{"compound": "CH3N/CoSi(100) with mixed Co/Si termination", "method": "r2SCAN+rVV10//rev-vdW-DF2", "remark": "the same calculation in rev-vdW-DF2 missed its lab check; the slab's lower magnetic state isn't used", "E_f [CH4(g)/NH3(g)/H2(g) reference] [eV]": 0.73}
{"compound": "Cl-passivated Si(110)", "system": "reaction GeH4(g) + Cl* → GeH3* + HCl(g) (exchange with a surface group; the two bonds swap partners) at a surface Si atom, 1.25 nm² supercell", "method": "r2SCAN+rVV10", "remark": "not checked against measurements; includes a rearrangement after desorption; includes the strain of a crowded layer", "E_des of the gaseous product [eV]": -2.35}